{"compound": "monoclinic Bi2AgLiS4", "space_group": "P2/m, #10", "method": "r2SCAN + SOC", "r2SCAN gap with the coupling [eV]": 0.41}
{"compound": "orthorhombic Pa2RbS5", "space_group": "Immm, #71", "method": "r2SCAN+rVV10", "states at Fermi level with spin-orbit coupling [per eV per atom]": 0.68}